Sc_Zr (13-fold site) in monoclinic Co₂Zr₃Si₄ in C2/m, #12 (1 in 9) was studied in vdW-DF2, where its density of states within about 0.4 eV of the Fermi level equals 0.637 states/eV per atom.
The (101) surface plane of tetragonal Sc₈InS₄ in I4/m, #87 (10.3 Å film) was studied in HSE06, where its calculated band gap equals 0.00 eV.
Within vdW-DF3-opt1, Fe_Cu in trigonal Mg₃Y₃Cu₂Zn in P31m, #157 (1 in 6) is found to have a density of states within about 0.4 eV of the Fermi level of 0.807 states/eV per atom.
A neutral Cu interstitial in NaBaGaF6 in P312 (27-atom cell) was studied in GGA-PBEsol, where its net spin moment of the cell equals 1 μB and its largest spin moment on one atom equals 0.404 μB.
Within PET-OMat-S (machine-learned potential), tetragonal Mg₅Ag₄Zn in P4/mmm, #123 is found to have an elastic constant C44 of 47.05 GPa, a Poisson's ratio (Hill average) of 0.304, a longitudinal speed of sound in a polycrystal of 4.137 km/s, a transverse speed of sound in a polycrystal of 2.194 km/s and an elastic Debye temperature of 276.5 K.
Within HSE06, the (110) surface plane of tetragonal AgCu in P4/mmm, #123 (4.1 Å film) (remark: doubtful) is found to have a density of states within about 0.2 eV of the Fermi level of 0.207 states/eV per atom.
P substituting for O (site 2 of 3) in LaBiAl2O6 in Imm2 (16.7% P) was studied in DD-RSH-CAM, where its calculated widest gap near the Fermi level equals 1.084 eV and its calculated gap between filled and empty levels equals 0.000 eV.
The (001) surface plane of monoclinic NaSnF₂Br in P2₁/m, #11 (7.7 Å film) was studied in MS0 (remark: doubtful: it includes the strain energy of another functional's geometry), where its surface energy equals 0.20 J/m2.
SmRh2Ge2 in I4/mmm was studied in PET-OMat-S (machine-learned potential), where its formation energy equals -0.89 eV/atom.
Ru_Fe in monoclinic FePS in P2₁/c, #14 (1 in 12) was studied in r²SCAN, where its lattice constant a equals 5.522 Å, its lattice constant b equals 5.516 Å, its lattice constant c equals 5.569 Å, its mean distance from the doped site to its 6 nearest neighbours equals 2.313 Å and its change in volume per atom equals 1.368 %.
The (100) surface plane of orthorhombic Ti₂RuCoSi₂ in Pmn2₁, #31 (7.6 Å film) was studied in BEEF-vdW, where its work function equals 4.59 eV.
Ca6Cu2Au in P-31m was studied in r²SCAN, where its density equals 3.147 g/cm³, its mean distance to the nearest neighbour equals 2.902 Å, its lattice constant a equals 7.143 Å, its lattice constant c equals 6.742 Å and its mean distance from Cu to its 6 nearest neighbours equals 2.897 Å.